Compound	Space group	Case	Method	Remark	Result	observed
TaWN	P4/nmm	(100)-oriented surface, film 7.7 angstroms in thickness	rev-vdW-DF2	-	calculated electronic band gap 0.00 eV	-
ZrSeHI	R3m	-	PET-MAD-S 1.6+D3(BJ) (machine-learned potential)	without LO-TO splitting	top zone-centre optical mode 995 cm^-1	-
B2 CoAl	Pm-3m	In substituting for Al, 1 in 16	rev-vdW-DF2	-	density of states within about 0.4 eV of the Fermi energy 0.523 states/eV per atom	-
MnRh2Ga4	P4/mmm	-	r2SCAN	-	density of states within about 0.4 eV of the Fermi energy 0.378 states/eV per atom; maximum spin magnetic moment on a single atom 3.516 μB	-
ScInW2O8	P-3m1	-	HSE06	-	median optical transition energy 8.736 eV	-
La6Rh2CoPt	R3	neutral H interstitial, 30-atom cell	LDA	-	density of states within about 0.4 eV of the Fermi energy 0.729 states/eV per atom	-
Hf4ZrC2N3	I4mm	neutral point defect V_Zr, 50-atom simulation cell	r2SCAN	-	mean outward displacement of first-shell atoms from the defect site 0.070 Å; largest displacement magnitude among host-lattice atoms 0.122 Å	-
CoNi7	P-6m2	neutral point defect B_i, 24-atom simulation cell	PBEsol	-	density of states within about 0.4 eV of the Fermi energy 1.433 states/eV per atom; spin polarization around the Fermi energy -64.89 %; cell spin magnetic moment 16.24 μB; maximum spin magnetic moment on a single atom 1.772 μB	-
Pd3Ag	Pm-3m	(111) surface, 11.3 Å film	PBEsol	-	calculated electronic band gap 0.00 eV	-
brookite TiO2	Pbca	(010)-oriented surface, film 13.8 angstroms in thickness	SCAN	doubtful: it includes the strain energy of another functional's geometry	γ_surf 1.21 J/m²	TiO2 (brookite, Pbca): mean surface energy = 1 J/m² (calorimetry)
MgCdSeTe	R3m	(11-20)-oriented surface, film 6.6 angstroms in thickness	r2SCAN+D3(BJ)-ATM	-	calculated electronic band gap 2.41 eV	-
Ca3LaSn12	P4/mmm	-	r2SCAN	-	lattice constant a 4.761 Å; c lattice constant 18.94 Å	-
Sr2Pd	I4/mcm	(100)-oriented surface, film 14.9 angstroms in thickness	r2SCAN+D3(BJ)-ATM	doubtful	density of states within about 0.2 eV of the Fermi energy 0.421 states/eV per atom	-
hcp Au	P63/mmc	(11-20) surface, 8.5 Å film	PBEsol	-	electron work function 5.09 eV	Au (phase not stated): work function = 5.1 eV (clean surface in vacuum)
Sr2PtNi3Sb4	P-4m2	neutral point defect V_Sb (site 1 of 3), 30-atom simulation cell	r2SCAN	-	mean outward displacement of first-shell atoms from the defect site 0.152 Å; largest displacement magnitude among host-lattice atoms 0.169 Å	-
NbGa	I41/amd	(101) surface, 10.7 Å film	r2SCAN+SOC	-	density of states within about 0.2 eV of the Fermi energy 0.495 states/eV per atom	-
Ti2NbSn	Ama2	(110)-oriented surface, film 6.4 angstroms in thickness	HSE06	-	density of states within about 0.2 eV of the Fermi energy 0.640 states/eV per atom	-
Rb2LiIrH6	P-3m1	(11-20)-oriented surface, film 5.9 angstroms in thickness	HSEsol+SOC	-	calculated minimum vertical band gap 3.173 eV	-
TaVMn	Imma	-	HSE06	doubtful: the cells may be in different spin or electronic states, so their differences needn't come from the stated change	density of states within about 0.4 eV of the Fermi energy 0.475 states/eV per atom	-
CrNi5	P4/mmm	-	SevenNet-l3i5 (machine-learned potential)	-	ΔHf 0.00 eV/atom	-
Ni3Cu4	R3m	-	PBEsol	-	density of states within about 0.4 eV of the Fermi energy 0.934 states/eV per atom; spin polarization around the Fermi energy -21.95 %; maximum spin magnetic moment on a single atom 0.456 μB	-
pyrite-type SnO2	Pa-3	Co substituting for Sn, 1 in 8	r2SCAN	-	lattice constant a 5.069 Å; average bond length at the dopant site (6 nearest neighbors) 2.009 Å; volumetric strain based on volume per atom -1.882 %	-
In6BiSb2Se3	C2/m	-	LDA	doubtful: the cell and its end members may not have kept one structure	enthalpy of mixing ΔH_mix from the P4/mmm end members In2SbSe and In2BiSe 0.053 meV atom⁻¹	-
Au3Sn4	C2/m	(100)-oriented surface, film 7.5 angstroms in thickness	r2SCAN	-	γ_surf 0.76 J/m²	-
K2FeO6I	Fm-3m	neutral He interstitial, 40-atom cell	r2SCANh	not the ground state	calculated largest energy gap near the Fermi level 1.422 eV; calculated E_LUMO − E_HOMO 1.422 eV; cell spin magnetic moment 20 μB; maximum spin magnetic moment on a single atom 4.143 μB	-
Co2AgAl3	P4/mmm	(110) surface, 10.0 Å film	HSE06	-	electron work function 4.79 eV	-
YCuBC	P4/nmm	-	SevenNet-0 (machine-learned potential)	-	average volume per atom 12.7 Å3/atom	-
YRuGa3	Pm-3m	point defect Ge_Ga (14-fold site), sublattice concentration 1/18	r2SCAN+rVV10	-	substitution energy E_sub -0.34 eV	-
Hf3ZrBi2P2	P3m1	(11-20)-oriented surface, film 9.5 angstroms in thickness	PBEsol	-	calculated electronic band gap 0.00 eV	-
Ni3Au2In2	R-3m	(0001)-oriented surface, film 6.7 angstroms in thickness	rMS-RPBEl	-	electron work function 4.47 eV	-
Ti3TaC2	R-3m	point defect Ge_C (next to 6 Ti), sublattice concentration 1/8	HSE06	-	density of states within about 0.4 eV of the Fermi energy 0.534 states/eV per atom	-
Ag13In3	Amm2	point defect Si_In (next to 11 Ag and 1 In), sublattice concentration 1/6	r2SCAN	-	substitution energy E_sub 1.14 eV	-